Simulation summary

Crystal & Case & Theory & Remark & Mean effective charge of a metal cation over its polar off-centre shift [e] \\
\hline
single layer Pb2SSe of SnS type (upper: Pb and S, lower: Pb and Se) & relaxed from a polar initial structure & r²SCAN+rVV10 & not checked against measurements & 4.4 \\
NbOI2-type monolayer of NbOClBr (Cl above, Br below) & relaxed from a polar initial structure & PBEsol & not checked against measurements & 10.2 \\